RPBE//r2SCAN+rVV10 gives the reaction H* + H* → H2(g) (recombinative desorption) at the two atoms of one dimer (Ge-H and Ge-H) on otherwise clean Si(001)-2×1, with its top two layers of Ge (in-plane supercell area 2.36 nm²) (remark: r2SCAN+rVV10 missed its lab check on barriers; a higher saddle may lie on the way; other bonds change too; the surface rearranged as it relaxed) a reaction barrier of 1.76 eV and a reverse barrier from the adsorbed products of 1.06 eV.